First-principles data

DFT (r2SCAN) predicts that Zr2C (space group No. 166) has a formation energy of -0.7 eV/atom.